Computed values

MACE-MPA-0 (machine-learned potential) gives MnIr2Al4 (#166) a volume of 15.0 Å³ per atom.

TM predicts that MnN (#139) (ε_biax = +1% in the (001) plane) has a volume of 9.0 Å³ per atom.